First-principles data

With HSE06 on r²SCAN+rVV10 geometries, we obtain for La-doped zinc-blende AlN (8.33% of cations replaced) (zero pressure, one Al44La4N48 SQS) (remark: not checked against measurements) an energy relative to the wurtzite-type (B4) structure of 99.0 meV per formula unit. With LDA, we obtain for rock salt AlN whose anion sites are 12.5% O and whose cation sites are 4.17% vacant, the vacancies compensating the O (relaxed lattice, Al46N42O6 simulation cell) (remark: the same calculation in r2SCAN+rVV10 missed its lab check) an energy relative to the wurtzite-type (B4) structure of 158.3 meV per formula unit. Calculations on cation-deficient rocksalt AlN with 6.25% Hf and 2.08% compensating vacancies on the cation sublattice (zero pressure, one Al44Hf3N48 SQS) with LDA (remark: the same calculation in r2SCAN+rVV10 missed its lab check) yield an energy relative to the wurtzite-type (B4) structure of 136.5 meV per formula unit. Calculations on planar-constrained hexagonal h-Ga0.75Sc0.25N with 4.17% of the cations replaced by La (zero pressure, one Ga34Sc12La2N48 SQS) with r²SCAN+rVV10 (remark: not checked against measurements) yield an energy relative to the wurtzite-type (B4) structure of 267.5 meV per formula unit. Calculations on layered hexagonal (held flat) Zn0.67Mg0.33O with Na on 4.17% of the cation sites and compensating vacancies on 2.08% of the O sites (stress-free, one quasi-random Zn30Mg16Na2O47 cell) with r2SCAN (remark: not checked against measurements) yield an energy relative to the wurtzite-type (B4) structure of 36.4 meV per formula unit. Calculations on rock salt AlN with Ca on 8.33% of the cation sites and O on 8.33% of the anion sites (stress-free, one quasi-random Al44Ca4N44O4 cell) with r2SCAN (remark: the same calculation in r2SCAN+rVV10 missed its lab check) yield an energy relative to the wurtzite-type (B4) structure of 351.7 meV per formula unit. Calculations on planar-constrained hexagonal h-AlN with 8.33% of the cations replaced by Gd (zero pressure, one Al44Gd4N48 SQS) with LDA (remark: not checked against measurements) yield an energy relative to the wurtzite-type (B4) structure of 191.5 meV per formula unit. With HSE06 on r²SCAN+rVV10 geometries, we obtain for vacancy-compensated Si-doped Al0.67Sc0.33N in the layered hexagonal phase, kept flat, with 6.25% Si and 2.08% vacancies per cation site (zero pressure, one Al28Sc16Si3N48 SQS) (remark: not checked against measurements) an energy relative to the wurtzite-type (B4) structure of 109.4 meV per formula unit. Calculations on layered hexagonal (held flat) AlN with Ga on 16.7% of the cation sites (stress-free, one quasi-random Al40Ga8N48 cell) with HSE06 on r²SCAN+rVV10 geometries (remark: not checked against measurements) yield an energy relative to the wurtzite-type (B4) structure of 287.9 meV per formula unit. Calculations on zincblende Zn0.67Mg0.33O with 4.17% Y and 2.08% charge-compensating vacancies on the cation sublattice (zero pressure, one Zn29Mg16Y2O48 SQS) with PBEsol (remark: not checked against measurements) yield an energy relative to the wurtzite-type (B4) structure of 40.1 meV per formula unit. Calculations on zinc blende AlN with Hf on 18.8% of the cation sites and compensating vacancies on 6.25% of the cation sites (stress-free, one quasi-random Al36Hf9N48 cell) with r²SCAN+rVV10 (remark: not checked against measurements) yield an energy relative to the wurtzite-type (B4) structure of 92.7 meV per formula unit. Calculations on planar-constrained hexagonal h-Zn0.67Mg0.33O with 8.33% of the cations replaced by Sr (zero pressure, one Zn28Mg16Sr4O48 SQS) with PBEsol (remark: not checked against measurements) yield an energy relative to the wurtzite-type (B4) structure of 69.8 meV per formula unit. Calculations on B1-phase Al0.83Sc0.17N with Lu occupying 16.7% of cation sites (zero pressure, one Al32Sc8Lu8N48 SQS) with r²SCAN+rVV10 (remark: this method missed its lab check) yield an energy relative to the wurtzite-type (B4) structure of 167.5 meV per formula unit. Calculations on B1-phase AlN with Gd occupying 25% of cation sites (zero pressure, one Al36Gd12N48 SQS) with r²SCAN+rVV10 (remark: this method missed its lab check) yield an energy relative to the wurtzite-type (B4) structure of 399.8 meV per formula unit. With r²SCAN+rVV10, we obtain for B1-phase Al0.75Sc0.25N with Y occupying 12.5% of cation sites (zero pressure, one Al30Sc12Y6N48 SQS) (remark: this method missed its lab check) an energy relative to the wurtzite-type (B4) structure of 178.6 meV per formula unit. With r²SCAN+rVV10, we obtain for sphalerite-type GaN with Mg and Ta occupying 25% and 12.5% of the cation sublattice, respectively (zero pressure, one Ga30Mg12Ta6N48 SQS) (remark: not checked against measurements) an energy relative to the wurtzite-type (B4) structure of 62.1 meV per formula unit. With PBEsol, we obtain for planar-constrained hexagonal h-ZnO with 41.7% of the cations replaced by Be (zero pressure, one Zn28Be20O48 SQS) (remark: not checked against measurements) an energy relative to the wurtzite-type (B4) structure of 220.8 meV per formula unit. With r2SCAN, we obtain for zinc blende ZnO with Na on 4.17% of the cation sites and Sc on 4.17% of the cation sites (stress-free, one quasi-random Zn44Na2Sc2O48 cell) (remark: not checked against measurements) an energy relative to the wurtzite-type (B4) structure of 31.3 meV per formula unit. Calculations on rocksalt AlN co-doped with 4.17% Ti on the cation sublattice and 4.17% C on the anion sublattice (zero pressure, one Al46Ti2C2N46 SQS) with r2SCAN (remark: the same calculation in r2SCAN+rVV10 missed its lab check) yield an energy relative to the wurtzite-type (B4) structure of 323.4 meV per formula unit. Calculations on B1-phase Al0.67Sc0.33N with Lu occupying 8.33% of cation sites (zero pressure, one Al28Sc16Lu4N48 SQS) with r²SCAN+rVV10 (remark: this method missed its lab check) yield an energy relative to the wurtzite-type (B4) structure of 97.0 meV per formula unit. With PBEsol, we obtain for rocksalt Al0.67Sc0.33N co-doped with 4.17% Be on the cation sublattice and 4.17% O on the anion sublattice (zero pressure, one Al30Sc16Be2N46O2 SQS) (remark: the same calculation in r2SCAN+rVV10 missed its lab check) an energy relative to the wurtzite-type (B4) structure of 42.5 meV per formula unit. Calculations on zinc blende GaN with In on 16.7% of the cation sites (stress-free, one quasi-random Ga40In8N48 cell) with r2SCAN (remark: not checked against measurements) yield an energy relative to the wurtzite-type (B4) structure of 15.5 meV per formula unit. Calculations on sphalerite-type GaN with Mg and Ti occupying 25% and 25% of the cation sublattice, respectively (zero pressure, one Ga24Mg12Ti12N48 SQS) with LDA (remark: not checked against measurements) yield an energy relative to the wurtzite-type (B4) structure of 48.6 meV per formula unit. Calculations on sphalerite-type AlN with Ca and Ti occupying 12.5% and 12.5% of the cation sublattice, respectively (zero pressure, one Al36Ca6Ti6N48 SQS) with PBEsol (remark: not checked against measurements) yield an energy relative to the wurtzite-type (B4) structure of 55.1 meV per formula unit.